InGaPAs (#25), +1.2% uniaxial strain along [010] | PBE | atomic volume: 25.2 Å³ per atom
Li2ZnTiH8 (P-1), at 5 GPa | PBEsol | atomic volume: 6.9 Å³ per atom
MoRu2Ir2Al4 (P3m1), -1.5% uniaxial strain along [0001] | CHGNet 0.3.0 (machine-learned potential) | atomic volume: 17.3 Å³ per atom
BaRu2Sb2S (P4/mmm) | PBEsol | atomic volume: 22.2 Å³ per atom
GaNbSe4 (P2/m), +1.6% biaxial strain in the (100) plane | PBE+D3(BJ) | atomic volume: 22.4 Å³ per atom
InGaSc2N4 (#111) | SevenNet-l3i5+D3(BJ) (machine-learned potential) | atomic volume: 13.8 Å³ per atom
HgZnS2 (P3m1), -2% biaxial strain in the (0001) plane | LDA | atomic volume: 21.1 Å³ per atom
BaPbTi2O6 (#25), -1% uniaxial strain along [001] | SevenNet-0 (machine-learned potential) (remark: doubtful: it relaxed to a cell whose proportions differ from the given one's by over 8%) | atomic volume: 14.0 Å³ per atom
ordered CdSe0.5Te0.5 (#160), at 3 GPa | PET-OMAD-S (machine-learned potential) | atomic volume: 29.4 Å³ per atom
SrCu2TiSe4 (#40) | PET-OMAD-S (machine-learned potential) | atomic volume: 23.1 Å³ per atom
Ti2HfCN2 (#12) | PBEsol | atomic volume: 10.3 Å³ per atom
WVSi4 (#65) | PET-OMAD-S (machine-learned potential) | atomic volume: 13.0 Å³ per atom
Pt3PdSi4 (#6), +1.2% biaxial strain in the (100) plane | PBE | atomic volume: 15.6 Å³ per atom
InCuO (#15), at 2.5 GPa | r2SCAN | atomic volume: 17.2 Å³ per atom
Rb4BaV5O15 (C2/m) | PBE+U | atomic volume: 13.8 Å³ per atom
Ba4Mg2In2Si3Ge (Fmm2) | r2SCAN | atomic volume: 31.0 Å³ per atom